First-principles data

r2SCAN meta-GGA gives Sc2Cu2Al2InSn (Cmmm, #65) an average volume per atom of 17.8 A^3/atom.
r2SCAN meta-GGA predicts that Mg2SeTe (Pmc2_1, #26) (Pm site ordering, fraction of unlike pairs = 67%) (remark: doubtful: a label or description may not fit the structure that was computed) has a relative energy E_rel (reference: P3m1 ordering) of -13.49 meV per atom.
OFR2 predicts that Co2PtNiSi4 (Amm2) has an average DOS within approximately ±0.2 eV of the Fermi level of 0.313 states/eV per atom, a degree of spin polarisation around EF of -35.89 % and a largest single-site spin moment (m_max) of 0.417 Bohr magnetons.
r2SCAN meta-GGA predicts that Pb4CdS2Se3 (R-3m, #166) has a ΔEf of -0.68 eV atom⁻¹.
DFT-LDA predicts that Nb3Mo13 (Amm2, #38) (remark: doubtful) has an average DOS within approximately ±0.4 eV of the Fermi level of 0.522 states/eV per atom.
r2SCAN+D3(BJ)-ATM predicts that Ga6AlAsSb6 (Imm2, #44) has a hole effective mass mh* harmonically averaged over directions of 0.100 m_e.
r2SCAN meta-GGA gives CoIrPt4Al8 (C2/m, #12) ((010) plane strained biaxially by -0.8%) a calculated energy gap of 0.00 eV.
Experiment gives unstrained WO3 (monoclinic, P21/c) a density of 7.2 g/cm³. HSE06 hybrid DFT gives WO3 (P-42_1m, #113) ((110) plane strained biaxially by +0.5%) a unit-cell edge length a of 7.562 angstrom, a cell length c of 3.910 angstrom, a D_calc of 6.888 g/cm3, a mean distance to the closest neighbouring atom of 1.783 angstrom, a minimum distance from O to its nearest neighbors of 1.756 angstrom and a distance from oxygen to the furthest atom in its first coordination sphere of 2.010 angstrom.
PET-OMat-S (machine-learned potential) predicts that Al4B2P5Sb (P3m1) has a lowest q = 0 optical phonon frequency ν_opt (minus sign if imaginary) of 37.81 cm^-1.
MACE-MPA-0 (machine-learned potential) gives CeYCu4In2 (P4/mmm, #123) a lowest q = 0 optical phonon frequency ν_opt (minus sign if imaginary) of 49.46 cm^-1.
r2SCAN meta-GGA gives Cd2HfTiO6 (R3, #146) (+3% strain applied along the [0001] axis) an average volume per atom of 12.7 A^3/atom.
HSE06+D3(BJ) gives Te2O3F2 (P-1, #2) a calculated minimum vertical band gap of 4.793 eV and a median ħω of optical transitions of 8.377 eV.
r2SCAN meta-GGA gives KMnCl3 (Pm-3m) (-3% biaxial strain in the (111) plane) an average volume per atom of 24.1 A^3/atom.
DFT-LDA predicts that Mg2NiCd (Fm-3m) has an average DOS within approximately ±0.2 eV of the Fermi level of 0.373 states/eV per atom, an avg. Fermi velocity vF of 8.853 10⁵ m/s, an isotropic shear modulus μ (Hill approximation) of 32.28 GPa, a Young's modulus (Voigt–Reuss–Hill average) of 86.10 GPa, a stiffness matrix element C11 of 100.4 GPa and a stiffness matrix element C12 of 79.00 GPa.
HSE06 hybrid DFT gives CuTaVO6 (P1) (remark: not the ground state) a largest single-site spin moment (m_max) of 0.752 Bohr magnetons.
DFT (PBEsol) predicts that La2CoSiGe (Cm, #8) (-1.6% strain applied along the [100] axis) has a calculated energy gap of 0.00 eV.